First-principles data

* ordered ScTiNi₄Al₁.₅Ga₀.₅ [No. 8]: HSE06 (remark: doubtful: it includes the strain energy of another functional's geometry) energy relative to the composition-weighted average of ScTiNi₄Al₂ and ScTiNi₄Ga₂ in their P6̄m2 forms -0.772 meV/atom